DFT results

With rev-vdW-DF2 with spin-orbit coupling, we obtain for a heterobilayer of MoS2 stacked on polar α-In2Se3 (√7×√7 on 2×2 cells, rotated by 19°, the polar layer strained to fit, the polar layer's dipole towards MoS2, which lies on its fourfold side) (remark: not checked against measurements) an energy of the MoS2 conduction band minimum minus that of the polar layer of 0.372 eV and a conduction band minimum of MoS2 relative to the vacuum level below the polar layer of -5.457 eV.